DFT results

[PBE] MnCoFe6 (R-3m) (remark: doubtful: it includes the strain energy of another functional's geometry): formation energy per atom = 0.04 eV atom⁻¹
[MACE-MPA-0 (machine-learned potential)] Hf₂NTe (Pmm2) (remark: doubtful: it relaxed to a cell whose proportions differ from the given one's by over 8%): formation energy per atom = -0.76 eV atom⁻¹
[TPSS] Pb2ZrTiO6 (Pmm2) (remark: doubtful: it includes the strain energy of another functional's geometry): formation energy per atom = -2.45 eV atom⁻¹
[r2SCAN] Al₄HfZrC₅ (R3m) (remark: doubtful: it includes the strain energy of another functional's geometry): formation energy per atom = -0.57 eV atom⁻¹
[PBE] HfZrTiO₆ (Imm2): formation energy per atom = -3.13 eV atom⁻¹
[MACE-MPA-0 (machine-learned potential)] CSi₅N₈ (R3̄m): formation energy per atom = -0.37 eV atom⁻¹
[PET-OMat-S (machine-learned potential)] Li₂Cu₂MoS₄ (I4̄2m): formation energy per atom = -0.55 eV atom⁻¹
[rSCAN] R-phase BiFeO₃ (remark: doubtful: it includes the strain energy of another functional's geometry): formation energy per atom = -1.51 eV atom⁻¹